DFT results

According to HSE06, a fluorine interstitial (F_i) in cuprite (cuprous oxide) has a F–Cu nearest-neighbour bond length for charge 0 of 1.89 Å and a F–Cu nearest-neighbour bond length for charge -1 of 2.09 Å.